r2SCAN gives Heusler ScNi2Sn (space group No. 225) a Tc using a Morel–Anderson pseudopotential μ* of 0.10 of 1.5 K and a Tc using a Morel–Anderson pseudopotential μ* of 0.16 of 0.43 K. r2SCAN predicts that LaNi2Al5 (space group No. 71) has a Tc using a Morel–Anderson pseudopotential μ* of 0.10 of 0.00 K and a Tc using a Morel–Anderson pseudopotential μ* of 0.16 of 0.00 K. PBEsol+SOC predicts that Zr6AuIn (space group Pm-3) has a Tc using a Morel–Anderson pseudopotential μ* of 0.10 of 0.73 K and a Tc using a Morel–Anderson pseudopotential μ* of 0.16 of 0.10 K. r2SCAN predicts that Zr2NiAsP (space group No. 194) has a Tc using a Morel–Anderson pseudopotential μ* of 0.10 of 0.00 K and a Tc using a Morel–Anderson pseudopotential μ* of 0.16 of 0.00 K. r2SCAN predicts that Li2AgAl (space group No. 216) has a Tc using a Morel–Anderson pseudopotential μ* of 0.10 of 0.48 K and a Tc using a Morel–Anderson pseudopotential μ* of 0.16 of 0.00 K. r2SCAN predicts that La5PtSe4 (space group No. 139) has a Tc using a Morel–Anderson pseudopotential μ* of 0.10 of 0.83 K and a Tc using a Morel–Anderson pseudopotential μ* of 0.16 of 0.24 K. PBEsol+SOC predicts that indium bismuthide (space group No. 129) has a Tc using a Morel–Anderson pseudopotential μ* of 0.10 of 0.00 K and a Tc using a Morel–Anderson pseudopotential μ* of 0.16 of 0.00 K. r2SCAN predicts that TiAs (space group P63/mmc) has a Tc using a Morel–Anderson pseudopotential μ* of 0.10 of 0.00 K and a Tc using a Morel–Anderson pseudopotential μ* of 0.16 of 0.00 K. PBEsol+SOC gives ScIr3B (space group No. 221) a Tc using a Morel–Anderson pseudopotential μ* of 0.10 of 0.39 K and a Tc using a Morel–Anderson pseudopotential μ* of 0.16 of 0.00 K. r2SCAN predicts that YMgCu4 (space group F-43m) has a Tc using a Morel–Anderson pseudopotential μ* of 0.10 of 0.00 K and a Tc using a Morel–Anderson pseudopotential μ* of 0.16 of 0.00 K. r2SCAN gives LaRh (space group No. 63) a Tc using a Morel–Anderson pseudopotential μ* of 0.10 of 0.00 K and a Tc using a Morel–Anderson pseudopotential μ* of 0.16 of 0.00 K. r2SCAN gives V3B2 (space group No. 127) a Tc using a Morel–Anderson pseudopotential μ* of 0.10 of 0.00 K and a Tc using a Morel–Anderson pseudopotential μ* of 0.16 of 0.00 K. r2SCAN predicts that Hf6RhSb2 (space group No. 189) has a Tc using a Morel–Anderson pseudopotential μ* of 0.10 of 0.40 K and a Tc using a Morel–Anderson pseudopotential μ* of 0.16 of 0.00 K. PBEsol+SOC predicts that ZrSnTe (space group No. 129) has a Tc using a Morel–Anderson pseudopotential μ* of 0.10 of 0.00 K and a Tc using a Morel–Anderson pseudopotential μ* of 0.16 of 0.00 K. r2SCAN predicts that Mo4Ni2C (space group Fd-3m) has a Tc using a Morel–Anderson pseudopotential μ* of 0.10 of 5.3 K and a Tc using a Morel–Anderson pseudopotential μ* of 0.16 of 2.3 K. PBEsol+SOC gives thorium (space group No. 225) a Tc using a Morel–Anderson pseudopotential μ* of 0.10 of 1.0 K and a Tc using a Morel–Anderson pseudopotential μ* of 0.16 of 0.27 K.